First-principles data

At the PBE0 level, tetragonal ZrSn$_{3}$O$_{8}$ (space group I$\bar{4}$2m) (remark: doubtful: it includes the strain energy of another functional's geometry) shows an energy relative to the composition-weighted average of ZrO$_{2}$ and SnO$_{2}$ in their P42/nmc forms of -7.762 meV/atom.